Simulation summary

Formula & System & Theory & Remark & Result \\
\hline
bare Ta(110) surface & ordered monolayer of the phosphonic acid C12H27O3P (R-PO(OH)2 → RPO3H* + ½ H2, R = dodecyl), surface density 4.35 molecules per nm², 1 in each cell & BEEF-vdW on rev-vdW-DF2 geometries & not checked against measurements & reaction energy per molecule (from the uncoated surface and the gas, negative if favourable) -3.50 eV; work function of the uncoated surface 5.01 eV \\
bare Cu(100) surface & ordered monolayer of the amine C4H11N (R-NH2 → RNH2*, R = butyl), surface density 5.26 molecules per nm², 2 in each cell & rev-vdW-DF2 & not checked against measurements & reaction energy per molecule (from the uncoated surface and the gas, negative if favourable) -0.83 eV; reaction energy per area (from the uncoated surface and the gas, negative if favourable) -4.4 eV/nm²; work function of the uncoated surface 4.81 eV \\
clean monoclinic HfO2(-111) & ordered monolayer of the thiol C12H26S (R-SH → RS* + H*, R = dodecyl, H* on a surface anion), surface density 2.29 molecules per nm², 1 in each cell & rev-vdW-DF2 & not checked against measurements & reaction energy per molecule (from the uncoated surface and the gas, negative if favourable) -2.48 eV; reaction energy per area (from the uncoated surface and the gas, negative if favourable) -5.7 eV/nm² \\
clean monoclinic WO3(001) & ordered monolayer of the thiol C2H6S (R-SH → RS* + H*, R = ethyl, H* on a surface anion), surface density 3.69 molecules per nm², 2 in each cell & BEEF-vdW on rev-vdW-DF2 geometries & not checked against measurements; protons moved, so the layer isn't quite the equation's product & reaction energy per molecule (from the uncoated surface and the gas, negative if favourable) -0.68 eV \\